GGA-PBEsol predicts that CaSbAsO₆ (P3̄1m) (remark: doubtful: two programs disagree under PBEsol) has a hole mass (harmonic mean over directions) of 4.201 m_e. DFT-LDA predicts that Na₂CdBr₄ (Cmmm) (uniaxial strain ε = -0.75% along [001]) (remark: doubtful) has a hole mass (harmonic mean over directions) of 1.759 m_e.